Computed values

Formula	System	Functional	Remark	log10(r_net / s⁻¹) per site at 150 °C, competing reactions neglected	log10(r_net / s⁻¹) per site at 250 °C, competing reactions neglected	log10(r_net / s⁻¹) per site at 350 °C, competing reactions neglected
amorphous Si3N4 with 4.3 NH2 and 4.3 NH per nm²	reaction [C2F3O2]* + HfCl4 → Cl* + [C2F3O2]HfCl3 at a full inhibitor layer of CF3COOH (bound by CF3COOH + NH2* → C2O2F3* + NH3; 3.4 per nm²), 1.16 nm² cell, gas at 10 Pa	transition-state theory on optB88-vdW//r2SCAN+rVV10	not checked against measurements; its edge-sharing tetrahedra may be unusually reactive; one patch of a glass that a learned potential made; the slab has a lower form; with estimated vibrations	-12.4	-10.4	-9.0